At the PET-MAD-S 1.6 (machine-learned potential) level, tetragonal InKF$_{2}$Cl$_{2}$ in No. 123 shows a C$_{44}$ of 3.88 GPa and a polycrystalline Poisson's ratio ν (Hill average) of 0.350.
According to PET-OMat-S (machine-learned potential), hexagonal SnInPd in No. 186 has a C$_{44}$ of 21.03 GPa, a polycrystalline Poisson's ratio ν (Hill average) of 0.408, a longitudinal wave velocity of the polycrystalline aggregate of 3.110 km/s, a S-wave velocity of the polycrystalline material of 1.223 km/s and a Debye characteristic temperature from elastic data of 144.8 K.
According to PET-MAD-S 1.6 (machine-learned potential), trigonal Zn$_{3}$Hg$_{3}$Cd$_{2}$S$_{8}$ in No. 156 has a C$_{44}$ of 15.96 GPa, a polycrystalline Poisson's ratio ν (Hill average) of 0.363, a longitudinal wave velocity of the polycrystalline aggregate of 3.905 km/s, a S-wave velocity of the polycrystalline material of 1.809 km/s and a Debye characteristic temperature from elastic data of 212.2 K.
According to PET-MAD-S 1.6 (machine-learned potential), In3Ga2AsBi4 in R3m has a C$_{44}$ of 18.34 GPa, a polycrystalline Poisson's ratio ν (Hill average) of 0.279, a longitudinal wave velocity of the polycrystalline aggregate of 3.147 km/s, a S-wave velocity of the polycrystalline material of 1.743 km/s and a Debye characteristic temperature from elastic data of 178.9 K.